Relaxed structures from a DFT study of these cases:
- B on Si's site with added H near the interface of Si3N4 on Si(001)
- B on Si's site near the interface of Si3N4 on Si(001)

They can include metastable forms and reference structures, such as a clean host or a free molecule. Learned potentials proposed many of the starting structures, and made any amorphous part.

A periodic cell (BH19N72Si162, charge -2), relaxed in r2SCAN:
254
Lattice="11.5491 0 0 0 11.5491 0 0.5542 0.4135 28.1478" pbc="T T T"
N 6.829 3.537 0.006
N 11.372 5.045 0.057
Si 6.564 8.958 0.063
N 6.553 10.647 0.124
H 0.079 6.004 0.26
N 4.018 3.952 0.44
N 4.151 0.25 0.562
Si 9.697 0.452 0.828
Si 9.912 4.552 0.974
Si 9.711 8.453 0.99
Si 2.457 3.493 1.136
Si 5.617 3.807 1.206
Si 2.544 11.543 1.239
Si 2.814 7.741 1.318
Si 5.634 11.426 1.413
Si 5.204 7.833 1.542
Si 9.965 2.374 2.222
Si 2.118 5.683 2.338
Si 9.757 6.379 2.378
Si 5.879 5.807 2.507
Si 9.619 10.198 2.493
Si 5.982 1.928 2.57
Si 2.157 9.648 2.567
Si 2.259 1.83 2.69
Si 5.707 9.679 2.923
Si 8.028 2.163 3.714
Si 0.177 6.047 3.699
Si 0.198 2.144 3.784
Si 7.865 6.036 3.772
Si 0.095 9.872 3.769
Si 3.959 5.772 3.883
Si 4.135 1.935 4.043
Si 7.814 9.834 3.952
Si 3.833 9.721 4.215
Si 0.196 4.101 5.109
Si 7.935 4.067 5.121
Si 0.172 0.217 5.189
Si 7.895 0.263 5.213
Si 0.171 7.909 5.152
Si 7.85 7.872 5.247
Si 4.048 3.924 5.302
Si 3.945 7.69 5.329
Si 4.004 0.116 5.475
Si 9.844 4.035 6.51
Si 9.815 0.164 6.583
Si 2.071 4.008 6.572
Si 6.025 4.019 6.561
Si 2.02 7.816 6.63
Si 5.931 7.818 6.609
Si 9.809 7.831 6.56
Si 2.018 0.178 6.681
Si 6.012 0.176 6.668
Si 9.842 2.127 7.9
Si 9.823 5.911 7.938
Si 9.817 9.757 7.928
Si 2.066 2.124 7.981
Si 5.991 2.128 7.972
Si 2.07 5.9 7.975
Si 5.98 5.907 7.968
Si 2.077 9.75 7.968
Si 5.978 9.749 7.961
Si 4.031 2.115 9.296
Si 7.941 2.124 9.292
Si 11.713 2.11 9.343
Si 4.026 5.913 9.303
Si 7.901 5.893 9.325
Si 11.721 5.891 9.345
Si 4.027 9.748 9.299
Si 7.9 9.729 9.316
Si 11.721 9.724 9.339
Si 7.922 0.172 10.591
Si 4.045 11.7 10.602
Si 11.745 11.692 10.634
Si 4.024 4.016 10.698
Si 7.895 3.993 10.74
Si 11.742 4.008 10.748
Si 4.043 7.821 10.691
Si 7.917 7.8 10.698
Si 11.744 7.796 10.729
Si 5.988 0.184 11.912
Si 5.979 7.771 12.041
Si 2.133 11.71 11.967
Si 9.824 11.666 11.966
Si 2.133 4.014 12.108
Si 5.926 3.95 12.078
Si 9.826 4.026 12.099
Si 2.135 7.798 12.094
Si 9.822 7.787 12.093
Si 6.111 9.805 13.207
Si 9.813 2.027 13.307
Si 2.133 9.808 13.326
Si 2.138 2.041 13.392
Si 5.81 1.991 13.422
Si 9.863 9.762 13.352
Si 5.981 5.85 13.471
Si 2.177 5.898 13.557
Si 9.842 5.914 13.552
Si 4.188 9.867 14.459
Si 7.84 1.964 14.553
Si 11.736 2.013 14.661
Si 7.94 9.717 14.685
Si 11.767 9.854 14.728
Si 7.867 5.806 14.898
Si 11.79 5.961 14.944
Si 3.896 1.938 14.983
Si 4.14 5.827 14.958
Si 4.36 8.04 15.813
Si 7.837 11.685 15.966
Si 7.876 3.71 16.07
Si 11.709 3.86 16.079
Si 7.901 7.828 16.131
Si 0.387 8.024 16.194
Si 3.933 11.369 16.247
Si 11.67 11.754 16.156
Si 4.066 3.861 16.454
Si 2.599 8.71 17.082
N 2.629 10.516 17.223
Si 9.666 0.649 17.349
Si 9.8 3.137 17.284
Si 9.851 8.254 17.326
H 9.652 9.748 17.251
Si 6.042 8.462 17.439
Si 5.995 11.611 17.415
Si 6.158 3.198 17.618
Si 1.937 3.735 17.582
B 1.49 11.399 17.635
H 2.08 2.353 18.117
N 6.133 10.048 18.206
N 2.956 7.612 18.443
N 6.224 1.516 18.453
H 6.424 6.525 18.704
N 5.801 7.329 18.741
N 9.76 4.027 18.849
H 11.782 7.492 18.762
N 6.615 4.32 18.942
H 6.871 10.001 18.925
N 1.293 4.702 18.961
N 1.218 11.716 19.019
N 3.993 5.202 19.439
Si 4.274 6.921 19.374
Si 1.533 7.636 19.407
Si 9.789 11.07 19.486
Si 8.198 4.064 19.663
Si 11.31 4.245 19.687
Si 9.764 8.618 19.658
N 11.043 9.81 19.688
N 8.595 9.936 20.073
Si 6.368 1.693 20.2
Si 5.32 4.328 20.17
Si 2.415 5.12 20.249
Si 1.041 10.377 20.156
Si 0.445 1.133 20.328
N 1.974 9.041 20.363
N 10.325 0.726 20.529
N 11.935 2.814 20.507
N 7.788 2.614 20.612
H 9.695 1.497 20.722
N 5.066 2.73 20.696
N 1.765 6.627 20.739
N 9.224 7.695 21.028
H 3.888 10.418 20.969
N 8.389 5.028 21.092
H 6.024 8.653 21.124
N 10.985 5.05 21.225
N 4.216 7.277 21.174
N 5.96 0.575 21.5
Si 2.673 7.95 21.487
N 1.203 11.535 21.466
H 6.505 5.793 21.586
Si 8.267 9.158 21.616
N 5.747 5.125 21.651
Si 9.601 6.11 21.691
N 3.003 4.51 21.778
N 6.544 9.215 21.799
Si 11.233 3.459 21.96
Si 8.269 3.577 21.991
N 3.928 10.491 21.988
Si 4.872 1.816 22.156
Si 4.271 5.79 22.185
Si 5.661 10.604 22.328
N 3.164 1.641 22.375
N 9.768 2.797 22.373
Si 2.601 11.549 22.476
H 11.53 8.906 22.581
Si 2.495 3.187 22.785
H 11.095 11.489 22.859
N 11.291 8.027 23.027
N 0.812 3.058 23.143
N 2.389 8.231 23.082
N 8.933 9.52 23.229
N 9.331 6.382 23.434
N 7.971 3.799 23.707
N 5.434 2.047 23.813
Si 9.808 8.076 23.835
N 8.222 0.948 23.856
Si 9.102 2.418 23.896
N 4.213 6.002 23.897
Si 1.11 7.498 23.882
N 10.894 11.477 23.861
N 1.37 5.854 24.03
N 6.047 10.847 24.027
N 2.179 10.905 24.051
Si 9.218 11.07 24.18
N 3.067 3.58 24.334
H 4.445 7.934 24.256
H 0.591 5.345 24.441
Si 2.683 9.28 24.402
Si 6.587 0.904 24.456
Si 8.391 5.311 24.482
Si 2.816 5.255 24.72
N 4.312 8.822 24.731
Si 11.991 2.785 24.788
N 7.048 6.305 24.87
Si 0.771 11.557 24.868
N 10.29 2.533 25.04
Si 4.439 2.819 25.046
Si 5.489 5.664 24.999
N 1.392 8.442 25.329
Si 5.569 9.781 25.309
N 1.254 1.532 25.55
N 10.09 8.402 25.558
N 11.949 4.139 25.838
N 5.215 4.162 25.761
N 8.783 10.839 25.852
N 9.102 4.865 26.013
N 6.576 1.041 26.197
Si 10.324 3.733 26.232
N 11.845 10.72 26.217
N 3.905 1.754 26.294
N 6.982 8.843 26.277
Si 11.655 9.034 26.292
Si 6.773 7.083 26.435
Si 8.811 9.23 26.36
N 2.802 5.376 26.46
N 4.753 10.603 26.529
N 5.194 6.533 26.552
Si 2.287 1.745 26.942
Si 7.999 0.398 27.037
Si 5.025 0.665 26.994
H 4.075 10.054 27.041
Si 1.402 4.607 27.125
Si 4.428 5.083 27.052
H 10.332 3.251 27.61
Si 8.572 5.075 27.681
N 7.798 6.585 27.671
N 9.054 1.329 27.885
N 2.04 3.217 27.911
Si 11.994 11.068 27.889
H 2.993 8.338 28.031
N 2.031 11.908 27.993
H 7.719 2.983 28.102
H 8.381 7.312 28.074
N 8.842 9.006 28.066
N 11.614 9.212 28.061

A periodic cell (BH19N72Si162), relaxed in r2SCAN:
254
Lattice="11.5491 0 0 0 11.5491 0 0.5542 0.4135 28.1478" pbc="T T T"
N 6.845 3.526 0.015
Si 6.572 8.95 0.049
N 11.39 5.037 0.071
N 6.567 10.639 0.129
H 0.067 6.012 0.232
N 4.028 3.948 0.446
N 4.162 0.246 0.569
Si 9.71 0.445 0.821
Si 9.924 4.543 0.967
Si 9.719 8.448 0.983
Si 2.469 3.48 1.131
Si 5.628 3.8 1.202
Si 2.556 11.535 1.236
Si 2.821 7.729 1.318
Si 5.648 11.418 1.408
Si 5.216 7.83 1.542
Si 9.972 2.362 2.219
Si 2.124 5.671 2.336
Si 9.764 6.368 2.375
Si 5.885 5.802 2.503
Si 9.625 10.187 2.494
Si 5.994 1.919 2.569
Si 2.17 9.639 2.568
Si 2.273 1.82 2.693
Si 5.716 9.675 2.925
Si 8.038 2.154 3.719
Si 0.185 6.044 3.695
Si 0.21 2.139 3.783
Si 7.872 6.032 3.771
Si 0.104 9.867 3.764
Si 3.967 5.763 3.881
Si 4.15 1.926 4.047
Si 7.822 9.828 3.959
Si 3.843 9.721 4.218
Si 0.197 4.096 5.103
Si 7.936 4.063 5.116
Si 0.172 7.907 5.143
Si 0.179 0.21 5.182
Si 7.9 0.257 5.217
Si 7.855 7.864 5.245
Si 4.057 3.918 5.296
Si 3.956 7.685 5.319
Si 4.012 0.113 5.482
Si 9.844 4.037 6.505
Si 9.824 0.16 6.582
Si 2.075 4.013 6.559
Si 6.029 4.015 6.559
Si 2.029 7.823 6.615
Si 5.937 7.815 6.606
Si 9.814 7.831 6.558
Si 2.023 0.184 6.679
Si 6.02 0.172 6.673
Si 9.838 2.126 7.899
Si 9.826 5.909 7.939
Si 9.822 9.754 7.937
Si 2.057 2.131 7.977
Si 5.992 2.127 7.972
Si 2.069 5.905 7.964
Si 5.982 5.906 7.968
Si 2.08 9.749 7.966
Si 5.984 9.744 7.965
Si 4.026 2.125 9.287
Si 7.939 2.122 9.29
Si 11.708 2.121 9.339
Si 4.024 5.922 9.295
Si 7.905 5.894 9.322
Si 11.726 5.895 9.341
Si 7.904 9.731 9.321
Si 11.73 9.725 9.341
Si 4.033 9.754 9.296
Si 4.037 0.16 10.592
Si 7.92 0.176 10.592
Si 11.74 11.7 10.622
Si 4.017 4.025 10.687
Si 7.894 3.994 10.731
Si 11.736 4.017 10.745
Si 4.041 7.826 10.686
Si 7.921 7.799 10.694
Si 11.747 7.794 10.729
Si 5.979 0.192 11.909
Si 5.984 7.779 12.035
Si 2.126 11.719 11.959
Si 9.824 11.671 11.963
Si 2.132 4.023 12.105
Si 5.92 3.959 12.068
Si 9.821 4.035 12.099
Si 2.137 7.806 12.1
Si 9.823 7.796 12.093
Si 6.101 9.812 13.202
Si 9.812 2.033 13.304
Si 2.121 9.82 13.325
Si 2.135 2.047 13.384
Si 5.804 2.002 13.415
Si 9.859 9.773 13.356
Si 5.976 5.854 13.465
Si 2.175 5.9 13.562
Si 9.832 5.922 13.551
Si 4.176 9.874 14.45
Si 7.834 1.971 14.54
Si 11.736 2.028 14.653
Si 7.931 9.729 14.679
Si 11.76 9.864 14.732
Si 7.86 5.818 14.894
Si 11.783 5.975 14.932
Si 3.892 1.944 14.967
Si 4.144 5.83 14.959
Si 4.352 8.047 15.805
Si 7.83 11.695 15.958
Si 7.871 3.71 16.061
Si 11.698 3.88 16.065
Si 7.897 7.839 16.124
Si 11.668 11.775 16.149
Si 0.385 8.029 16.19
Si 3.926 11.372 16.241
Si 4.059 3.864 16.457
Si 2.594 8.708 17.083
H 9.669 9.751 17.212
N 2.621 10.518 17.21
Si 9.663 0.654 17.343
Si 9.795 3.151 17.282
Si 9.849 8.258 17.323
Si 6.037 8.467 17.433
Si 5.989 11.621 17.414
Si 6.161 3.204 17.628
Si 1.923 3.745 17.573
B 1.497 11.411 17.636
H 2.029 2.335 18.043
N 6.133 10.055 18.191
N 6.223 1.525 18.445
N 2.948 7.609 18.433
H 6.426 6.532 18.699
N 5.79 7.327 18.718
N 9.763 4.033 18.842
H 11.78 7.482 18.756
N 6.62 4.326 18.937
H 6.862 10.007 18.919
N 1.298 4.696 18.956
N 1.214 11.713 19.013
N 3.995 5.198 19.429
Si 4.27 6.918 19.369
Si 1.528 7.628 19.408
Si 9.787 11.071 19.488
Si 8.202 4.067 19.666
Si 11.313 4.244 19.69
Si 9.76 8.623 19.658
N 11.042 9.812 19.669
N 8.592 9.939 20.07
Si 6.372 1.695 20.203
Si 5.321 4.329 20.172
Si 2.422 5.113 20.249
Si 1.041 10.374 20.154
Si 0.447 1.133 20.332
N 1.968 9.035 20.357
N 10.327 0.728 20.521
N 11.94 2.814 20.505
N 7.793 2.616 20.606
H 9.699 1.494 20.739
N 5.07 2.73 20.693
N 1.77 6.62 20.735
N 9.226 7.696 21.022
H 3.896 10.422 20.965
N 8.394 5.028 21.092
H 6.017 8.635 21.146
N 10.99 5.049 21.223
N 4.219 7.276 21.165
N 5.965 0.573 21.497
Si 2.676 7.948 21.484
N 1.209 11.533 21.459
N 5.752 5.128 21.648
H 6.514 5.792 21.584
Si 8.267 9.157 21.618
Si 9.607 6.112 21.69
N 3.012 4.507 21.777
N 6.546 9.212 21.8
Si 11.239 3.458 21.962
Si 8.274 3.576 21.992
N 3.931 10.488 21.984
Si 4.876 1.814 22.157
Si 4.277 5.791 22.187
Si 5.664 10.602 22.328
N 3.168 1.639 22.372
N 9.772 2.793 22.371
Si 2.607 11.547 22.474
H 11.539 8.906 22.585
Si 2.502 3.184 22.786
H 11.102 11.483 22.86
N 11.297 8.023 23.023
N 0.818 3.055 23.144
N 2.396 8.226 23.078
N 8.939 9.518 23.228
N 9.337 6.382 23.432
N 7.978 3.798 23.707
N 5.44 2.044 23.813
Si 9.816 8.074 23.832
N 8.228 0.945 23.858
Si 9.109 2.416 23.896
N 4.221 6 23.899
Si 1.116 7.492 23.878
N 10.901 11.474 23.862
N 1.378 5.849 24.029
N 6.051 10.845 24.028
N 2.184 10.902 24.048
Si 9.225 11.068 24.179
N 3.073 3.576 24.336
H 4.45 7.93 24.261
H 0.597 5.339 24.434
Si 2.689 9.276 24.399
Si 6.594 0.901 24.456
Si 8.398 5.31 24.48
Si 2.823 5.252 24.721
N 4.316 8.819 24.734
Si 11.999 2.781 24.789
N 7.057 6.304 24.875
Si 0.778 11.553 24.866
N 10.298 2.531 25.04
Si 4.446 2.817 25.046
Si 5.498 5.661 24.999
N 1.399 8.437 25.327
Si 5.571 9.78 25.308
N 1.259 1.527 25.555
N 10.099 8.397 25.558
N 11.959 4.134 25.842
N 5.224 4.158 25.763
N 8.794 10.835 25.855
N 9.11 4.865 26.014
N 6.584 1.036 26.2
Si 10.333 3.732 26.23
N 11.853 10.714 26.216
N 3.912 1.753 26.3
N 6.991 8.839 26.289
Si 11.664 9.028 26.286
Si 6.781 7.076 26.439
Si 8.823 9.226 26.358
N 2.811 5.368 26.464
N 4.765 10.598 26.539
N 5.202 6.529 26.557
Si 2.293 1.739 26.942
Si 5.034 0.663 26.994
H 4.069 10.055 27.032
Si 8.007 11.941 27.035
Si 1.412 4.601 27.126
Si 4.438 5.079 27.051
H 10.337 3.251 27.611
Si 8.579 5.069 27.677
N 7.8 6.576 27.684
N 9.057 1.323 27.896
N 2.045 3.21 27.922
Si 12.005 11.059 27.883
H 3.001 8.323 28.033
N 2.038 11.901 28.001
H 7.735 2.972 28.108
H 8.394 7.304 28.071
N 8.853 8.997 28.068
N 11.625 9.208 28.063

A periodic cell (BH19N72Si162, charge +2), relaxed in r2SCAN:
254
Lattice="11.5491 0 0 0 11.5491 0 0.5542 0.4135 28.1478" pbc="T T T"
N 6.85 3.535 0.035
Si 6.578 8.954 0.046
N 11.4 5.042 0.097
N 6.57 10.643 0.133
H 0.073 6.016 0.266
N 4.029 3.963 0.462
N 4.157 0.227 0.567
Si 9.722 0.452 0.812
Si 9.926 4.544 0.984
Si 9.743 8.461 0.953
Si 2.471 3.483 1.145
Si 5.628 3.805 1.219
Si 2.548 11.532 1.234
Si 2.801 7.724 1.332
Si 5.641 11.414 1.414
Si 5.206 7.831 1.542
Si 9.959 2.358 2.238
Si 2.101 5.665 2.358
Si 9.756 6.375 2.385
Si 5.868 5.804 2.522
Si 9.627 10.184 2.487
Si 5.975 1.916 2.584
Si 2.145 9.639 2.574
Si 2.249 1.815 2.704
Si 5.699 9.67 2.933
Si 8.018 2.143 3.739
Si 0.155 6.028 3.726
Si 0.184 2.127 3.812
Si 7.858 6.029 3.785
Si 0.081 9.863 3.783
Si 3.941 5.755 3.894
Si 7.809 9.824 3.954
Si 4.122 1.911 4.058
Si 3.817 9.718 4.22
Si 7.897 4.053 5.14
Si 0.135 0.199 5.218
Si 7.866 0.242 5.236
Si 0.137 4.079 5.152
Si 0.13 7.902 5.164
Si 4.001 3.903 5.303
Si 3.913 7.68 5.322
Si 7.82 7.864 5.256
Si 3.97 0.099 5.499
Si 9.77 0.145 6.627
Si 2.029 3.993 6.587
Si 5.967 3.993 6.56
Si 9.775 4.013 6.571
Si 1.987 7.814 6.627
Si 5.889 7.806 6.606
Si 9.766 7.826 6.58
Si 5.975 0.149 6.691
Si 1.983 0.167 6.708
Si 2 2.111 8.012
Si 5.911 2.111 7.983
Si 9.749 2.089 7.982
Si 2.011 5.897 7.974
Si 5.897 5.886 7.955
Si 9.749 5.92 7.98
Si 2.029 9.729 7.993
Si 5.915 9.718 7.984
Si 9.754 9.734 7.983
Si 3.963 2.099 9.331
Si 3.957 5.912 9.309
Si 7.788 5.887 9.327
Si 3.973 9.723 9.334
Si 7.803 2.091 9.359
Si 11.655 2.092 9.387
Si 11.671 5.885 9.356
Si 7.812 9.691 9.363
Si 11.675 9.695 9.369
Si 3.956 11.671 10.638
Si 3.966 4.023 10.704
Si 7.816 4.013 10.748
Si 3.951 7.796 10.732
Si 7.737 7.761 10.745
Si 7.732 11.665 10.653
Si 11.68 11.655 10.665
Si 11.69 4.013 10.765
Si 11.676 7.77 10.764
Si 9.694 11.663 11.903
Si 9.688 7.673 12.037
Si 2.072 11.662 12.028
Si 2.09 4.027 12.124
Si 5.862 4.017 12.094
Si 9.763 4.027 12.095
Si 5.8 11.637 12.082
Si 2.067 7.76 12.165
Si 5.804 7.788 12.198
Si 9.454 9.694 13.124
Si 9.772 2.012 13.264
Si 2.151 2.042 13.369
Si 5.833 2.053 13.373
Si 1.932 9.755 13.422
Si 5.676 9.747 13.547
Si 2.151 5.868 13.645
Si 5.863 5.853 13.608
Si 9.776 5.875 13.598
Si 11.333 9.697 14.393
Si 7.838 1.981 14.541
Si 11.729 1.977 14.568
Si 7.727 9.686 14.702
Si 3.99 2.102 14.859
Si 7.815 5.801 14.947
Si 11.761 5.9 14.989
Si 4.046 5.857 15.18
Si 3.599 9.782 15.207
Si 11.423 11.559 15.772
Si 7.827 11.681 15.923
Si 11.682 8.093 16.047
Si 7.913 3.698 16.088
Si 11.734 3.731 16.101
Si 7.852 7.826 16.155
Si 3.918 0.337 16.395
Si 4.09 3.792 16.558
Si 4.095 7.85 16.6
Si 1.502 10.116 16.657
Si 9.684 0.612 17.283
Si 9.838 3.111 17.311
H 9.577 9.771 17.252
Si 9.769 8.281 17.362
Si 6.066 11.686 17.451
Si 6.131 8.481 17.58
Si 6.248 3.2 17.67
Si 1.937 3.49 17.661
B 2.483 0.541 17.893
N 3.41 7.484 18.197
N 6.185 10.124 18.229
N 1.861 10.872 18.236
H 0.703 7.634 18.251
N 6.352 1.541 18.487
N 2.052 1.784 18.69
N 9.869 4 18.876
N 1.401 4.598 18.899
N 6.056 7.402 18.941
N 6.723 4.32 18.951
Si 1.927 7.655 19.045
H 6.882 10.136 18.986
H 2.888 2.045 19.245
H 6.902 7.018 19.339
N 4.147 5.14 19.412
Si 4.528 6.842 19.425
Si 10.001 11.12 19.403
N 11.221 9.848 19.568
Si 8.291 4.078 19.681
Si 11.402 4.327 19.739
Si 9.883 8.697 19.677
Si 1.302 10.309 19.801
N 10.729 0.926 20.11
N 2.256 9.007 20.123
N 8.814 10.084 20.136
Si 0.812 1.422 20.186
Si 6.477 1.704 20.242
H 10.095 1.718 20.177
Si 5.448 4.309 20.196
Si 2.546 5.091 20.166
N 1.881 6.639 20.419
N 7.882 2.636 20.628
N 0.546 3.001 20.644
N 5.134 2.719 20.682
H 4.008 10.303 20.924
N 1.588 11.611 20.928
N 9.28 7.765 21.002
H 6.159 8.743 21.017
N 8.457 5.065 21.09
N 4.282 7.224 21.171
N 11.043 5.157 21.25
Si 2.713 7.897 21.341
N 6.052 0.606 21.529
Si 8.373 9.242 21.623
N 5.809 5.1 21.69
H 6.588 5.747 21.694
Si 9.645 6.181 21.702
N 6.652 9.275 21.732
N 3.034 4.55 21.755
N 4.036 10.495 21.926
Si 8.35 3.61 22.005
Si 11.289 3.563 22.04
Si 4.941 1.839 22.173
Si 4.322 5.775 22.207
N 3.214 1.682 22.328
Si 5.749 10.623 22.32
Si 2.715 11.571 22.299
N 9.843 2.82 22.377
H 11.537 8.88 22.528
Si 2.536 3.221 22.788
H 11.062 11.576 22.81
N 2.372 8.221 22.923
N 11.291 8.002 22.972
N 0.865 3.099 23.193
N 8.989 9.559 23.241
N 9.334 6.419 23.435
N 8.028 3.821 23.706
N 5.474 2.06 23.826
Si 1.135 7.492 23.807
Si 9.837 8.095 23.839
N 2.151 10.926 23.831
N 10.925 11.534 23.818
N 8.263 0.973 23.863
Si 9.155 2.437 23.903
N 4.242 6.025 23.908
N 1.401 5.857 24.026
N 6.1 10.854 24.019
H 4.453 7.942 24.204
Si 2.697 9.303 24.231
Si 9.257 11.103 24.194
N 3.132 3.605 24.324
Si 6.629 0.913 24.465
Si 8.416 5.333 24.495
H 0.629 5.375 24.486
N 4.318 8.861 24.618
Si 2.848 5.272 24.733
Si 12.029 2.803 24.822
Si 0.828 11.589 24.79
N 7.072 6.32 24.886
Si 5.514 5.684 25.017
N 10.329 2.543 25.062
Si 4.483 2.838 25.062
N 1.428 8.486 25.21
Si 5.57 9.785 25.278
N 1.319 1.539 25.527
N 10.133 8.42 25.545
N 5.25 4.181 25.784
N 11.975 4.158 25.864
N 8.835 10.855 25.864
N 9.124 4.881 26.027
N 11.929 10.736 26.146
N 6.598 1.03 26.203
Si 10.348 3.75 26.25
Si 11.711 9.054 26.225
N 3.941 1.768 26.306
N 7.004 8.855 26.279
Si 6.795 7.095 26.45
Si 8.848 9.24 26.355
N 2.824 5.385 26.473
N 4.753 10.599 26.503
N 5.21 6.558 26.565
Si 2.322 1.752 26.941
Si 8.019 0.402 27.047
Si 5.044 0.655 26.992
H 4.035 10.065 26.974
Si 1.428 4.618 27.149
Si 4.451 5.101 27.069
H 10.352 3.26 27.628
Si 8.583 5.078 27.693
N 7.806 6.588 27.697
Si 12.018 11.082 27.828
N 9.056 1.343 27.909
N 2.061 3.218 27.924
H 2.975 8.308 28.047
N 11.633 9.242 28.004
N 2.047 11.913 27.988
H 7.743 2.98 28.129
H 8.406 7.31 28.084
N 8.863 9.005 28.06
